First-principles data

| compound | symmetry | case | theory | remark | result |
|---|---|---|---|---|---|
| InSbCl6 | C2/m | - | r2SCAN meta-GGA | doubtful | CBM effective mass 0.49 m0 |
| BaScSiF | No. 129 | - | DFT-LDA | - | volume 23.5 Å³ per atom |
| Mo2Co3Pt2Ni | I-4m2 | - | PET-OMat-S (machine-learned potential) | - | Hill shear modulus 107.9 GPa; polycrystalline Young's modulus (Hill) 280.1 GPa; elastic stiffness coefficient c11 346.1 GPa; elastic stiffness coefficient c12 192.2 GPa; elastic stiffness coefficient c13 177.7 GPa; elastic stiffness coefficient c33 297.8 GPa |
| Cu3AgNb4O12 | P1 | - | rMS-RPBEl | doubtful | hole effective mass (harmonic mean over directions) 2.488 m0 |
| Hg4Zn4SeSTe6 | P1 | +2.4% biaxial strain in the (001) plane | HSE06 hybrid DFT | - | computed direct band gap 0.506 eV |
| ZnSiO3 ilmenite | - | [0001] axis strained uniaxially by +3.6% | HSE06 hybrid DFT | - | computed direct band gap 5.663 eV; E_strained − E_unstrained 9.707 meV per atom; uniaxial stress (tension positive) 9.359 GPa |
| Cd6S2SeTe3 | No. 8 | (001) in-plane biaxial strain of -2% | r2SCAN meta-GGA | - | hole effective mass (harmonic mean over directions) 0.236 m0; E_strained − E_unstrained 4.525 meV per atom; average of the two in-plane principal stresses (tension taken as positive) -1.100 GPa |
| PtFe15 | No. 221 | - | r2SCAN meta-GGA | - | N(E) within ~0.4 eV of E_F 0.608 states/eV per atom; spin polarization near the Fermi level -42.90 %; largest on-site spin moment 2.701 Bohr magnetons |